θ-CuAl2 in I4/mcm, (100) surface, ending in half a plane of Cu over Al
functional: DFT-r2SCAN
work function: 4.3 eV

(011)-oriented Ag2Mg5Ba surface in Immm, orthorhombic, terminated by Ba over Mg
functional: DFT-r2SCAN
work function: 2.2 eV

(100)-oriented Heusler GaTaNi2 surface, terminated by half a layer of Ni over TaGa
functional: DFT-r2SCAN
work function: 4.6 eV

(001)-oriented CuScY surface in Pnma, orthorhombic, terminated by Y over Cu
functional: DFT-r2SCAN
work function: 2.7 eV